Compound	Space group	Theory	Result	measured
Al2Co2FeTi	P3m1	r²SCAN	calculated least direct gap 0.23 eV	-
FeBiO3	Pbam	PBE+U	density 7.66 g/cm³	FeBiO3 (R3c): density = 8.38 g/cm³ (bulk)
BeGeF4	P-1	r²SCAN+rVV10	volume 12.8 Å³/atom	-
ThNI	P4/nmm	vdW-DF-cx	net magnetic moment 0.00 μB/atom	-